Simulation summary

With hybrid DFT (HSE06), we obtain for KBaIrH6 (space group F-43m) a theoretical smallest direct band-gap energy Eg,dir of 4.48 eV.
With hybrid DFT (HSE06), we obtain for phenakite-type lithium zinc phosphate a theoretical smallest direct band-gap energy Eg,dir of 6.30 eV.
With DFT (r2SCAN), we obtain for AgBiO2 (space group P21/m) a theoretical smallest direct band-gap energy Eg,dir of 2.22 eV.
With HSE06+D3, we obtain for wurtzite gallium arsenide (space group P6₃mc, #186) a theoretical smallest direct band-gap energy Eg,dir of 1.53 eV, a density ρ of 5.45 g/cm3 and an energy above the lowest-energy combination of other phases of 13 meV per atom. As measured, GaAs (zincblende, F-43m) has a band gap of 1.43 eV and a density of 5.32 g/cm³ (300 K).